DFT results

PBEsol+DMFT at 600 K predicts that tetragonal K₂MnCl₅ in P4/mmm, No. 123 (double counting: following, kelvin: 600) has a proportion of states on the magnetic ions at that gap's poorer edge of 0.0 %.

PBEsol+DMFT at 600 K gives trigonal CrRuCl₆ in P3̄1m, No. 162 (double counting: following, kelvin: 600) a proportion of states on the magnetic ions at that gap's poorer edge of 72 %.

PBEsol+DMFT at 600 K gives Li2CoCrO4 in Imma a proportion of states on the magnetic ions at that gap's poorer edge of 7 %.

PBEsol+DMFT at 600 K gives Na2Mn3I8 in R-3m a proportion of states on the magnetic ions at that gap's poorer edge of 15 %.

PBEsol+DMFT at 600 K gives orthorhombic Ba₂MnAs₂ in Ibam, No. 72 (double counting: following, kelvin: 600) a proportion of states on the magnetic ions at that gap's poorer edge of 1 %.

PBEsol+DMFT at 600 K gives tetragonal Ac₂NiAlO₆ in I4/mmm, No. 139 (double counting: following, kelvin: 600) a proportion of states on the magnetic ions at that gap's poorer edge of 0.0 %.

PBEsol+DMFT at 600 K gives tetragonal FeS in I4̄m2, No. 119 (double counting: following, kelvin: 600) a proportion of states on the magnetic ions at that gap's poorer edge of 88 %.

PBEsol+DMFT at 600 K gives triclinic Ca₂Fe₃O₇ in P1̄, No. 2 (double counting: following, kelvin: 600) a proportion of states on the magnetic ions at that gap's poorer edge of 26 %.

PBEsol+DMFT at 600 K gives trigonal LiMnTiBr₆ in P312, No. 149 (double counting: following, kelvin: 600) a proportion of states on the magnetic ions at that gap's poorer edge of 85 %.

PBEsol+DMFT at 600 K gives tetragonal Sr₂VO₃Cl in P4/nmm, No. 129 (double counting: following, kelvin: 600) a proportion of states on the magnetic ions at that gap's poorer edge of 84 %.

PBEsol+DMFT at 600 K predicts that monoclinic CaFeO₃ in P2₁/m, No. 11 (double counting: following, kelvin: 600) has a proportion of states on the magnetic ions at that gap's poorer edge of 45 %.

PBEsol+DMFT at 600 K gives monoclinic MnRe₂O₈ in C2/m, No. 12 a proportion of states on the magnetic ions at that gap's poorer edge of 1 %.